Compound; Space group; Functional; Result
monoclinic ZnFeP2O8; #11; r²SCAN+U; "stiffness coefficient c11 112 GPa; stiffness coefficient c12 7.5 GPa; stiffness coefficient c13 31.0 GPa; stiffness coefficient c22 149 GPa; stiffness coefficient c23 8.7 GPa; stiffness coefficient c33 123 GPa"
Lu(OH)2Br; P21/m; r²SCAN+rVV10; "stiffness coefficient c11 119 GPa; stiffness coefficient c12 45.5 GPa; stiffness coefficient c13 23.1 GPa; stiffness coefficient c22 156 GPa; stiffness coefficient c23 35.3 GPa; stiffness coefficient c33 78.0 GPa"
Ca2NiCoSi4O12; C2; r²SCAN+U; "stiffness coefficient c44 73.1 GPa; stiffness coefficient c55 51.9 GPa; stiffness coefficient c66 69.6 GPa; stiffness coefficient c15 21.6 GPa; stiffness coefficient c25 13.2 GPa; stiffness coefficient c35 23.9 GPa"
monoclinic RhCo3As4; #6; DFT (r2SCAN); "stiffness coefficient c11 281 GPa; stiffness coefficient c12 122 GPa; stiffness coefficient c13 114 GPa; stiffness coefficient c22 261 GPa; stiffness coefficient c23 109 GPa; stiffness coefficient c33 225 GPa"
Nb6Mo2Ga; P-3m1; DFT (r2SCAN); "stiffness coefficient c11 283 GPa; stiffness coefficient c12 165 GPa; stiffness coefficient c13 141 GPa; stiffness coefficient c33 283 GPa; stiffness coefficient c44 60.9 GPa; stiffness coefficient c14 -3.2 GPa"
tetragonal GaPt2MgLa; #119; DFT (r2SCAN); "stiffness coefficient c11 131 GPa; stiffness coefficient c12 90.4 GPa; stiffness coefficient c13 94.5 GPa; stiffness coefficient c33 153 GPa; stiffness coefficient c44 25.1 GPa; stiffness coefficient c66 18.2 GPa"
La2PdSi3; P6/mmm; DFT (r2SCAN); "stiffness coefficient c11 204 GPa; stiffness coefficient c12 62.1 GPa; stiffness coefficient c13 50.2 GPa; stiffness coefficient c33 143 GPa; stiffness coefficient c44 55.6 GPa"
Ba4MgGe2N6; Fddd; DFT (r2SCAN); "stiffness coefficient c44 19.2 GPa; stiffness coefficient c55 14.2 GPa; stiffness coefficient c66 18.9 GPa"
hexagonal Pd3Mg2Y3; #193; DFT (r2SCAN); "stiffness coefficient c11 103 GPa; stiffness coefficient c12 44.9 GPa; stiffness coefficient c13 44.6 GPa; stiffness coefficient c33 108 GPa; stiffness coefficient c44 17.5 GPa"
BaSb2As; C2/m; r²SCAN+rVV10; "stiffness coefficient c11 60.6 GPa; stiffness coefficient c12 24.1 GPa; stiffness coefficient c13 26.0 GPa; stiffness coefficient c22 62.1 GPa; stiffness coefficient c23 18.4 GPa; stiffness coefficient c33 55.8 GPa"
orthorhombic LaPS; #62; DFT (r2SCAN); "stiffness coefficient c44 36.8 GPa; stiffness coefficient c55 34.7 GPa; stiffness coefficient c66 40.1 GPa"
trigonal ZnS; #156; DFT (r2SCAN); "stiffness coefficient c11 133 GPa; stiffness coefficient c12 57.0 GPa; stiffness coefficient c13 45.2 GPa; stiffness coefficient c33 146 GPa; stiffness coefficient c44 30.9 GPa; stiffness coefficient c14 -10.0 GPa"